First-principles data

According to r2SCAN+rVV10//rev-vdW-DF2, the elementary step Al(CH3)Cl* + * → AlCl* + CH3* on Rh(100) (remark: the same calculation in rev-vdW-DF2 missed its lab check; the saddle is mainly another motion than the bond's breaking) has an activation barrier relative to the adsorbed reactant of 0.18 eV.